First-principles data

Neutral v(N) in Hf4NO (P-1, no. 2) (36-atom supercell) was studied in HSE, where its density of states within about 0.4 eV of the Fermi energy equals 0.329 states/eV per atom. Within r²SCAN, IrPdGe (P4/nmm, no. 129) is found to have a cell length a of 3.894 Å, a unit-cell parameter c of 6.248 Å, a ρ of 13.01 g/cc, an average distance from each atom to its closest neighbor of 2.413 Å and a minimum interatomic distance of 2.385 Å. MgPtPdGe (1 1 0) (F-43m, no. 216) (8.8 Å thick film) was studied in MS-B86bl (remark: doubtful: it includes the strain energy of another functional's geometry), where its E_surf equals 0.82 J/m². Cd(Ca) (4-fold site) in Ca3SnF2 (Cmcm, no. 63) (1 in every 12 substituted) was studied in GAM (remark: doubtful: it includes the strain energy of another functional's geometry), where its energy of substitution equals 1.94 eV. Within HSE, Zn(Au) (site 3 of 4) in Au4Ga3Sb3 (P3m1, no. 156) (1 in every 12 substituted) is found to have a density of states within about 0.4 eV of the Fermi energy of 0.307 states/eV per atom. The (001) surface of CaNi4Si6 (I-42m) (12.6 Å film) was studied in HSE, where its density of states within about 0.2 eV of the Fermi energy equals 0.242 states/eV per atom. Within GGA-PBEsol, Pt(Mg) in Mg3N2 (Ia-3, no. 206) (1 in every 24 substituted) is found to have an energy of substitution of 3.67 eV. Within HSEsol, the (110) surface of MnCo3Ga4 (P4/mmm) (7.9 Å film) is found to have a density of states within about 0.2 eV of the Fermi energy of 0.213 states/eV per atom, a spin polarization near E_F of 3.94 % and a largest single-site spin moment (m_max) of 4.011 μ_B. ScNiAl (10-10) (P-62m, no. 189) (17.7 Å thick film) was studied in r²SCAN, where its E_surf equals 1.95 J/m². Re(Nb) (12-fold site) in Nb5Te4 (I4/m, no. 87) (1 in every 25 substituted) was studied in DFT-LDA, where its density of states within about 0.4 eV of the Fermi energy equals 0.566 states/eV per atom. K2Pb2AsSb (11-20) (P3m1, no. 156) (6.6 Å thick film) was studied in HSE, where its average distance from each atom to its closest neighbor equals 2.999 Å, its film thickness t from the outermost nuclear positions equals 5.876 Å and its minimum interatomic distance equals 2.669 Å. Neutral Au(Ga) (4-fold site) in CaAuZnGa2 (Imm2, no. 44) (pure-element reservoirs, 25-atom supercell) was studied in r²SCAN+SOC (remark: doubtful: it includes the strain energy of another functional's geometry), where its E_f equals 0.00 eV. Within DFT-LDA, BaYb2NiO5 (1 0 0) (Immm, no. 71) (5.5 Å thick film) is found to have a density of states within about 0.2 eV of the Fermi energy of 2.044 states/eV per atom, a spin polarization near E_F of -78.23 % and a largest single-site spin moment (m_max) of 1.268 μ_B. A neutral Si vacancy in YNi2SiP (I4mm) (25-atom cell, from the pure elements) was studied in MACE-MPA-0 (machine-learned potential), where its E_f equals 2.35 eV. Neutral v(Sb) in SrAu4Sb (F-43m, no. 216) (pure-element reservoirs, 24-atom supercell) was studied in GGA-PBEsol, where its E_f equals 0.41 eV. Within GGA-PBEsol, the (100) surface of FeCo4Ni8 (C2/m) (3.9 Å film) is found to have a density of states within about 0.2 eV of the Fermi energy of 1.448 states/eV per atom, a spin polarization near E_F of -77.46 % and a largest single-site spin moment (m_max) of 2.637 μ_B. Within r²SCAN, Sn(Pd) in FeSi-type PdAl (1 in every 32 substituted) is found to have a density of states within about 0.4 eV of the Fermi energy of 0.156 states/eV per atom. PrCo2Si2 (I4/mmm, no. 139) was studied in MVS, where its largest single-site spin moment (m_max) equals 1.889 μ_B. Neutral v(In) (site 2 of 4) in In2GaAlP4 (Pm, no. 6) (pure-element reservoirs, 32-atom supercell) was studied in r²SCAN, where its E_f equals 4.50 eV. As substituting for S (site 2 of 3) in Cu2ZnSnS3Se (P1) (1 in 12) was studied in MACE-MPA-0+D3(BJ) (machine-learned potential), where its energy of substitution equals 1.22 eV. CuIn2AsSe2 (1 0 0) (I-4m2, no. 119) (4.2 Å thick film) was studied in HSE, where its calculated minimum direct band gap equals 1.432 eV. Within r²SCAN, WRu6Al5 (Cmmm, no. 65) is found to have a cell length a of 4.256 Å, a b-axis lattice constant of 12.71 Å, a unit-cell parameter c of 6.004 Å, a ρ of 9.457 g/cc, an average distance from each atom to its closest neighbor of 2.587 Å and a minimum interatomic distance of 2.577 Å. A neutral Sb vacancy (4-fold site) in Ca2Pd4InSb3 (P-4m2) (30-atom cell) was studied in HISS, where its density of states within about 0.4 eV of the Fermi energy equals 0.398 states/eV per atom. Within r²SCAN+SOC, Ag(Mg) in Ca4MgAu (F-43m, no. 216) (1 in every 4 substituted) is found to have an energy of substitution of -0.15 eV. PdNi2Al3 (1 1 0) (P4/mmm, no. 123) (8.2 Å thick film) was studied in MACE-MPA-0 (machine-learned potential), where its E_surf equals 1.35 J/m². Sn substituting for In in Pd3In (Pm-3m) (1 in 8) was studied in TM, where its density of states within about 0.4 eV of the Fermi energy equals 0.735 states/eV per atom. HfWSi2C4 (P3m1, no. 156) was studied in v2-sregTM, where its density of states within about 0.4 eV of the Fermi energy equals 0.358 states/eV per atom. HgCd4STe4 (I-4) was studied in GAM, where its cell volume per atom equals 36.1 Å^3/atom. A freestanding sheet of Na2PdCl6 (R-3, no. 148) (1 ML) was studied in r²SCAN+D3(BJ), where its energy of cleavage equals 0.23 J/m². FeCuPd8Pt (Cm) was studied in LDA+SOC, where its calculated bandgap equals 0.00 eV. LiGaS2 (I-42d, no. 122) was studied in WC (remark: doubtful: it includes the strain energy of another functional's geometry), where its ΔH_f equals -1.09 eV per atom. Au(Zn) in BaIrNiZn (R3m, no. 160) (1 in every 8 substituted) was studied in HSE, where its density of states within about 0.4 eV of the Fermi energy equals 0.385 states/eV per atom.